* zinc indium telluride in I-4: HSE06 with spin-orbit coupling excess of the least direct gap over the band gap by HSE06 with spin-orbit coupling 0.00 eV, narrowing of HSE06's band gap by spin-orbit coupling 0.31 eV
* PaCI in P4/nmm: HSE06 with spin-orbit coupling excess of the least direct gap over the band gap by HSE06 with spin-orbit coupling 0.09 eV, narrowing of HSE06's band gap by spin-orbit coupling 0.03 eV
* HgAl2Te4 in I-4: HSE06 with spin-orbit coupling excess of the least direct gap over the band gap by HSE06 with spin-orbit coupling 0.04 eV, narrowing of HSE06's band gap by spin-orbit coupling 0.30 eV
* CsAuTe in Cmcm: HSE06 with spin-orbit coupling excess of the least direct gap over the band gap by HSE06 with spin-orbit coupling 0.10 eV, narrowing of HSE06's band gap by spin-orbit coupling 0.04 eV
* Cd2PtS4 in Cmmm: HSE06 with spin-orbit coupling excess of the least direct gap over the band gap by HSE06 with spin-orbit coupling 0.19 eV, narrowing of HSE06's band gap by spin-orbit coupling -0.01 eV
* BeScAlS4 in Pnma: HSE06 with spin-orbit coupling excess of the least direct gap over the band gap by HSE06 with spin-orbit coupling 0.00 eV, narrowing of HSE06's band gap by spin-orbit coupling 0.00 eV
* Mg2ZnN2 in I4/mmm: HSE06 with spin-orbit coupling excess of the least direct gap over the band gap by HSE06 with spin-orbit coupling 0.11 eV, narrowing of HSE06's band gap by spin-orbit coupling 0.01 eV
* KBiTe2 in R-3m: HSE06 with spin-orbit coupling excess of the least direct gap over the band gap by HSE06 with spin-orbit coupling 0.11 eV, narrowing of HSE06's band gap by spin-orbit coupling 0.78 eV
* lanthanum tungsten nitride in R3c: HSE06 with spin-orbit coupling excess of the least direct gap over the band gap by HSE06 with spin-orbit coupling 0.26 eV, narrowing of HSE06's band gap by spin-orbit coupling 0.11 eV
* CuGaSnSe4 in I-4: HSE06 with spin-orbit coupling excess of the least direct gap over the band gap by HSE06 with spin-orbit coupling 0.00 eV, narrowing of HSE06's band gap by spin-orbit coupling 0.10 eV
* Pb2Bi4Sb2Te11 in R-3m: HSE06 with spin-orbit coupling excess of the least direct gap over the band gap by HSE06 with spin-orbit coupling 0.00 eV, narrowing of HSE06's band gap by spin-orbit coupling 0.60 eV
* CuSi2P3 in Imm2: HSE06 with spin-orbit coupling excess of the least direct gap over the band gap by HSE06 with spin-orbit coupling 0.00 eV, narrowing of HSE06's band gap by spin-orbit coupling 0.00 eV